When the reaction O-H* + SiMe2(nOct)(NMe2) → O-SiMe2(nOct)* + HNMe2 (SiMe2(nOct)(NMe2) = (dimethylamino)dimethyl(octyl)silane) on a-HfO2 (6.7 OH/nm²) (supercell area of 2.39 nm²) is calculated with rev-vdW-DF2//r2SCAN+rVV10 (remark: not checked against measurements; one patch of a glass that a learned potential made), the energy change of reaction from isolated reactants to adsorbed products is -1.59 eV, the ΔE_rxn (separated reactants → separated products) is -1.02 eV and the byproduct desorption energy, E_des is 0.56 eV.

We ran transition-state theory on rev-vdW-DF2//r2SCAN+rVV10 (no better than guessing on published processes) on the initial uptake of tricarbonyl(trimethylenemethane)ruthenium with no inhibitor on bare ruthenium (0001) vs. F-terminated amorphous HfO2 (6.7 F per nm²) (precursor supplied at 10 Pa) (remark: this method missed its lab check on sticking probabilities; first steps on ideal surfaces, not a film's selectivity; one patch of a glass that a learned potential made; the slab has a lower form; this approach missed its lab check on selectivity; uptake on Ru(0001) may be too high) and found that its log10 uptake-rate selectivity of Ru(0001) over fluorinated HfO2 at 150 °C is 16.7, its log10 uptake-rate selectivity of Ru(0001) over fluorinated HfO2 at 250 °C is 14.5 and its log10 uptake-rate selectivity of Ru(0001) over fluorinated HfO2 at 350 °C is 12.9.

We ran transition-state theory on rev-vdW-DF2//r2SCAN+rVV10 on the reaction Mo(NtBu)2(NMe2)2 → Mo(NtBu)(NMe2)2* + NtBu* (Mo(NtBu)2(NMe2)2 = bis(tert-butylimido)bis(dimethylamido)molybdenum) at a full inhibitor layer of aniline (bound by aniline → C6H6N* + ½ H2; 2.7 per nm²), less one molecule per cell, on bare tungsten(110) (1.48 nm² slab cell, gas phase at 10 Pa) (remark: not checked against measurements; from a constrained structure, not a true saddle; with estimated vibrations) and found that its log10 of the site-normalised net rate (s⁻¹) at 150 °C, parallel reactions not considered is -23.7, its log10 of the site-normalised net rate (s⁻¹) at 250 °C, parallel reactions not considered is -20.5 and its log10 of the site-normalised net rate (s⁻¹) at 350 °C, parallel reactions not considered is -18.2.

When the reaction Ru(EtCp)2 → C14H17Ru* + H* (by C-H scission; Ru(EtCp)2 = bis(ethylcyclopentadienyl)ruthenium) at a full inhibitor layer of p-toluidine (bound by toluidine → C7H8N* + ½ H2; 1.9 per nm²), less one molecule per cell, on bare ruthenium(0001) (1.57 nm² slab cell, gas phase at 10 Pa) is calculated with transition-state theory on optB88-vdW//r2SCAN+rVV10 (remark: not checked against measurements; a higher saddle may lie on the way; assumes that the H is carried off; with estimated vibrations), the log10 of the site-normalised net rate (s⁻¹) at 150 °C, parallel reactions not considered is -0.5, the log10 of the site-normalised net rate (s⁻¹) at 250 °C, parallel reactions not considered is 2.1 and the log10 of the site-normalised net rate (s⁻¹) at 350 °C, parallel reactions not considered is 3.7.